Calculated properties

crystal & symmetry & case & method & remark & result \\
\hline
titanium(III) nitride (TiN) & - & neutral H interstitial defect, 32-atom cell & WC & - & mean density of states in a window of roughly ±0.4 eV centred on E$_F$ 0.392 states/eV per atom \\
TaZrBa$_2$O$_6$ & No. 225 & - & GGA-PBE & - & mean density of states in a window of roughly ±0.4 eV centred on E$_F$ 0.203 states/eV per atom; E$_{mix}$ (ref. BaZrO$_3$ and BaTaO$_3$, both Pm$\bar{3}$m) -5.530 meV/atom \\
Mn4N & Pm-3m & O substituting for N, 25% O & optB88-vdW & doubtful & mean density of states in a window of roughly ±0.4 eV centred on E$_F$ 1.004 states/eV per atom; DOS spin polarization near E$_F$ 32.62 %; cell spin magnetic moment 6.503 μ_B; maximum spin magnetic moment on a single atom 3.082 μ_B \\
Ta$_8$N$_5$ & No. 123 & Sb at the Ta position (site 4 of 4), 6.25% Sb & AM05 & - & mean density of states in a window of roughly ±0.4 eV centred on E$_F$ 0.479 states/eV per atom \\
Ga6N2As3Sb & Cm & - & r²SCAN & - & mean density of states in a window of roughly ±0.4 eV centred on E$_F$ 0.100 states/eV per atom \\
Al4Hf2C5 & C2/m & - & GGA-PBE & - & mean density of states in a window of roughly ±0.4 eV centred on E$_F$ 0.149 states/eV per atom \\
Al$_6$WZr & No. 12 & Sn at the Al position (next to 8 Al, 2 W and 2 Zr), under +1% of biaxial strain in the (001) plane ({101} on the underlying tetragonal axes), 8.33% Sn & r²SCAN & - & mean density of states in a window of roughly ±0.4 eV centred on E$_F$ 0.251 states/eV per atom \\
hcp palladium & - & neutral N interstitial defect, 36-atom cell & TPSS & doubtful & mean density of states in a window of roughly ±0.4 eV centred on E$_F$ 1.460 states/eV per atom \\
Sr2SbVO6 & Amm2 & - & LDA+U & - & mean density of states in a window of roughly ±0.4 eV centred on E$_F$ 0.094 states/eV per atom; DOS spin polarization near E$_F$ 55.17 %; maximum spin magnetic moment on a single atom 0.836 μ_B \\
zirconium(IV) carbide (ZrC) & No. 194 & B at the C position, 1 in 16 & LDA & - & mean density of states in a window of roughly ±0.4 eV centred on E$_F$ 0.162 states/eV per atom \\
TiNbSi4 & Amm2 & Ge substituting for Si (site 4 of 4), 12.5% Ge & GGA-PBE & - & mean density of states in a window of roughly ±0.4 eV centred on E$_F$ 0.407 states/eV per atom \\
Ti3Pd5 & P4/mmm & Sc substituting for Ti (next to 10 Pd and 4 Ti), 1 in 12 & AM05 & - & mean density of states in a window of roughly ±0.4 eV centred on E$_F$ 0.786 states/eV per atom \\